r2SCAN meta-GGA gives AlSb in F-43m (pure shear stress on the (111) plane in the [11-2] direction) a distance between the Al-Sb neighbours that the load stretches most (at 0% shear strain) of 2.674 Å, a distance between the Al-Sb neighbours that the load stretches most (at 1.4% shear strain) of 2.674 Å, a distance between the Al-Sb neighbours that the load stretches most (at 3.5% shear strain) of 2.675 Å, a distance between the Al-Sb neighbours that the load stretches most (at 7% shear strain) of 2.678 Å, a distance between the Al-Sb neighbours that the load stretches most (at 10.5% shear strain) of 2.683 Å and a distance between the Al-Sb neighbours that the load stretches most (at 14% shear strain) of 2.690 Å.